Crystal	Symmetry	Case	Theory	Remark	Result	observed
Ag2SiO3	P2_1/c	-	DFT-r2SCAN	-	density 6.04 g/cm³; E_hull (compound itself excluded from the hull) 36 meV atom⁻¹; atomisation energy per atom 4.71 eV per atom	Ag2SiO3 (orthorhombic, P212121): density 6070 kg/m³
TiSi39C40(001)	Pm	-	DFT-r2SCAN	may be polar	surface energy per unit area 3.6 J/m^2	-
DyCuZnAl2	I4mm	-	DFT-r2SCAN	-	phonon-limited resistivity at 300 K along the most conductive direction (r2SCAN) 9.42 μΩ cm; resistivity anisotropy ρ_max/ρ_min (r2SCAN) 1.27; phonon-limited resistivity at 77 K from the Ziman formula (r2SCAN) 1.65 μΩ cm; r2SCAN phonon-limited TCR at 300 K 0.365 % per K; electron transport lifetime τtr at 300 K (Drude model, r2SCAN) 13.9 fs; plasma energy ħω_p (r2SCAN) 5.89 eV	-
Ra4Ba4PtHf7O24	P-3m1	-	DFT-r2SCAN	-	V/N 15 Å^3/atom	-
ZnAl2Te4	I-4	-	DFT-HSE06	-	theoretical min. direct gap 2.53 eV; density 4.80 g/cm³; E_hull (compound itself excluded from the hull) -10 meV atom⁻¹	density 4.95 g/cm³ (defect chalcopyrite, structure assignment uncertain)
hexagonal ErGaO3	-	-	DFT-r2SCAN	-	density 7.90 g/cm³; E_hull (compound itself excluded from the hull) 22 meV atom⁻¹	-
KPrCd2S4	P-3m1	carriers: electrons	PBEsol, with HSE06's band energies	-	mobility of electrons along the most favourable axis, calculated with full matrix elements 160 cm² V⁻¹ s⁻¹; in-plane (basal) mobility of electrons in a uniaxial crystal 160 cm² V⁻¹ s⁻¹; c-axis electron mobility (tetragonal, trigonal or hexagonal) 130 cm² V⁻¹ s⁻¹; electron mobility weighted by the density-of-states effective mass to the power 3/2 18 cm² V⁻¹ s⁻¹; momentum relaxation time τm of electrons 21 fs; absolute value of the Seebeck coefficient S at n = 10¹⁸ cm⁻³ (n-type, same model) 270 uV/K	-
BaCdGeS4	Ama2	-	r2SCAN+rVV10	-	density 4.05 g/cm³; E_hull (compound itself excluded from the hull) -16 meV atom⁻¹; atomisation energy per atom 4.05 eV per atom	BaCdGeS4 (orthorhombic, Fdd2): density 3.96 g/cm³ (directly measured density)
ordered Cu2Te2.5Se0.5	Pmmn	-	DFT-r2SCAN	-	magnetic moment 0.0 μB/atom	-
Be2SiAs2Te(116)	I-4m2	-	r2SCAN+rVV10	-	surface energy per unit area 0.9 J/m^2	-
BaSrPH(111)	P2_1/c	-	r2SCAN+rVV10	-	surface energy per unit area 0.6 J/m^2	-
Zr6N5	C2/m	-	DFT-r2SCAN	-	modulus of elasticity in shear 124 GPa; modulus of elasticity 315 GPa	-